aqueous hydrolytic cleavage of the Si–Si bond of SiH3–SiH3 by water, a molecular cluster model of silicon, 6 further explicit waters, in pure water, associative path; DLPNO-CCSD(T)/CBS//B3LYP-D4 plus ωB97M-V/SMD solvation (remark: this method missed its lab check); ΔG of the product complex vs. separated reactants (25 °C) -48.5 kJ mol⁻¹
Si–O bond cleavage in Si(OH)3-OSi(OSiH3)3 (a cluster model of SiO2) by H3PO4 in aqueous solution, 3 further explicit waters, etchant at 1 mol/L, associative path; ωB97M-V/SMD//B3LYP-D4 (remark: this method missed its lab check); ΔG of the product complex vs. separated reactants (25 °C) 34.8 kJ mol⁻¹
cleavage of the In–O bond of the indium silicate cluster model In(OH)2(H2O)-OSi(OH)3 by OH⁻ in water, 3 further explicit waters, etchant at 1 mol/L, hydrolysis; ωB97M-V/SMD//B3LYP-D4 (remark: this method missed its lab check; includes the metal's uptake of water; the metal may hold too few waters; forms with a further bridge, which can be much lower, were left out); ΔG of the product complex vs. separated reactants (25 °C) -48.7 kJ mol⁻¹
the aqueous cleavage of the Si-Sb bond of SiF3-SbH2 (a cluster model of antimony-doped silicon) by OH⁻, 3 further explicit waters, etchant at 1 mol/L, associative path; LC-ωPBE-D3(BJ)/SMD//B3LYP-D4 (remark: this method missed its lab check); ΔG of the product complex vs. separated reactants (25 °C) -142.9 kJ mol⁻¹
aqueous cleavage of the Si-N bond of SiCl(OH)2-NHSiH3 (a cluster model of nitride with leftover Cl) by two HF, 3 further explicit waters, etchant at 1 mol/L, its parts already together, associative path; PBE0-D3(BJ)/SMD//B3LYP-D4 (remark: this method missed its lab check); ΔG of the product complex vs. separated reactants (25 °C) -62.5 kJ mol⁻¹
aqueous-phase oxidation of Si(GeH3)(OH)F-GeH3 (a cluster representing SiGe) at the Si-Ge bond by the HO2⁻ ion, 3 further explicit waters, etchant at 1 mol/L, multistep oxidation; ωB97M-V/SMD//B3LYP-D4 (remark: this method missed its lab check); ΔG of the product complex vs. separated reactants (25 °C) -486.4 kJ mol⁻¹
cleavage by aqueous H3PO4 of the Ti–N bond in a TiF3-NH2 cluster modeling the oxidized surface of titanium nitride, 3 further explicit waters, etchant at 1 mol/L, a path on which the metal first binds the new group; PBE0-D3(BJ)/SMD//B3LYP-D4 (remark: this method missed its lab check; includes the metal's uptake of water; the metal may hold too few waters); ΔG of the product complex vs. separated reactants (25 °C) -132.8 kJ mol⁻¹
cleavage of the Zr-O bond in ZrF3-OSi(OH)3 (a model cluster for Zr silicate) by aqueous HF, 3 further explicit waters, etchant at 1 mol/L, a path on which the metal first binds the new group; ωB97M-V/C-PCM//B3LYP-D4 (remark: this method missed its lab check; includes the metal's uptake of water; the metal may hold too few waters; forms with a further bridge, which can be much lower, were left out); ΔG of the product complex vs. separated reactants (25 °C) -119.8 kJ mol⁻¹